First-principles data

Q: What does r2SCAN+rVV10 give for C<sub>20</sub>H<sub>14</sub>Cl<sub>2</sub>N<sub>2</sub> (space group #2)?
A: The average Bader volume of C is 10.5 Å^3, the average Bader volume of H is 6.7 Å^3, the average Bader volume of N is 13.7 Å^3 and the average Bader volume of Cl is 30.2 Å^3.

Q: What does hybrid DFT (HSE06) give for C<sub>8</sub>H<sub>8</sub>N<sub>2</sub>S (space group #2)?
A: The theoretical energy gap is 2.95 eV.

Task: estimate the r2SCAN+rVV10 result for Ca<sub>2</sub>Pd<sub>3</sub>Bi<sub>4</sub> (space group #139).
Answer: Im ε<sub>inter</sub> at ħω = 3 eV 10 and Im ε<sub>inter</sub> at ħω = 5 eV 6.4

Task: estimate the r2SCAN+rVV10 result for Ca<sub>6</sub>SbAs<sub>2</sub>I<sub>3</sub> (space group #12).
Answer: ΔH<sub>f</sub> -1.59 eV/atom

Task: estimate the r2SCAN+rVV10 result for CuInP<sub>2</sub>Se<sub>6</sub> (copper indium phosphorus selenide) (space group #163).
Answer: modulus of the indium nuclear quadrupole coupling e²Qq/h 25.4 MHz, highest ν<sub>NQR</sub>(In) 4.23 MHz, V<sub>zz</sub>(P) -0.71 ×10²¹ V/m², EFG asymmetry (P) 0.00, V<sub>zz</sub>(Se) 42.3 ×10²¹ V/m² and EFG asymmetry (Se) 0.40

Q: What does DFT (r2SCAN) give for Ti<sub>2</sub>Pd<sub>9</sub>Bi (space group #123)?
A: The reflectivity for light of wavelength 450 nm is 62 %, the reflectivity for light of wavelength 550 nm is 65 %, the reflectivity for light of wavelength 633 nm is 63 % and the reflectivity for light of wavelength 650 nm is 63 %.

Task: estimate the r2SCAN+U result for LiBa<sub>2</sub>PuO<sub>6</sub> (space group #225).
Answer: size of the spin moment per plutonium atom with spin-orbit interaction included 1.13 μ_B

Q: What does DFT (r2SCAN) give for BaAg<sub>2</sub>GaGe (space group #129)?
A: The modulus of the gallium nuclear quadrupole coupling e²Qq/h is 10.4 MHz, the highest ν<sub>NQR</sub>(Ga) is 5.21 MHz, the V<sub>zz</sub>(Ge) is 4.50 ×10²¹ V/m², the EFG asymmetry (Ge) is 0.00, the modulus of the germanium nuclear quadrupole coupling e²Qq/h is 21.3 MHz and the highest ν<sub>NQR</sub>(Ge) is 3.55 MHz.

Task: estimate the DFT (r2SCAN) result for Zr<sub>2</sub>Ir<sub>2</sub>BiAs (space group #6).
Answer: m<sub>e</sub>* (DOS) 0.098 mₑ, effective DOS N<sub>c</sub> (T = 300 K) 7.7e+17 cm⁻³, energy separation to the next conduction band 1.12 eV, hole effective mass 0.55 mₑ, valence-band density-of-states effective mass 1.2 mₑ and effective valence band density of states (300 K) 3.4e+19 cm⁻³

Task: estimate the DFT (r2SCAN) result for ScCu<sub>2</sub>Si<sub>3</sub> (space group #12).
Answer: number of 3d electrons per scandium atom in filled states 2.0, Sc 3d-band center vs. E<sub>F</sub> (occupied states) -2.34 eV, number of 3d electrons per copper atom in filled states 9.7, Cu 3d-band center vs. E<sub>F</sub> (occupied states) -4.41 eV, number of 3p electrons per silicon atom in filled states 3.1 and Si 3p-band center vs. E<sub>F</sub> (occupied states) -4.13 eV

Q: What does DFT (r2SCAN) give for LaYCo<sub>3</sub> (space group #63)?
A: The average net Bader charge per La atom is 1.39 e, the average net Bader charge per Y atom is 1.47 e and the average net Bader charge per Co atom is -0.96 e.

Q: What does r2SCAN+U give for triclinic CaMnO7P2 (space group P-1, No. 2)?
A: The average Bader volume of Ca is 12.3 Å^3, the average Bader volume of Mn is 10.3 Å^3, the average Bader volume of P is 2.8 Å^3 and the average Bader volume of O is 14.6 Å^3.

Task: estimate the DFT (r2SCAN) result for Co2Sb3 (space group R-3c).
Answer: modulus of the antimony nuclear quadrupole coupling e²Qq/h 339 MHz and highest ν<sub>NQR</sub>(Sb) 101 MHz

Q: What does DFT (r2SCAN) give for Gd(TeO<sub>3</sub>)Br (space group #62)?
A: The maximum spin moment within an atomic sphere is 6.84 μ_B and the relative energy of the lowest-lying non-altermagnetic spin structure (lowest altermagnet taken as zero) is -0.1 meV per magnetic atom.

Task: estimate the r2SCAN+rVV10 result for Cs<sub>4</sub>La<sub>3</sub>CeS<sub>8</sub> (space group #166).
Answer: onset of opposite-spin states below the top of the valence band 2.00 eV and energy separation between the spin-up and spin-down conduction band minima 0.03 eV

Task: estimate the DFT (r2SCAN) result for Ba<sub>2</sub>Mg<sub>4</sub>InGe<sub>3</sub> (space group #115).
Answer: ΔH<sub>f</sub> -0.50 eV/atom